Calculations on TlCoInCl6 [C2] with r2SCAN+U+rVV10 yield a volume of 28 Å^3/atom. Calculations on RbPb₂VCl₈ [#10] with r2SCAN+U+rVV10 yield a volume of 29 Å^3/atom.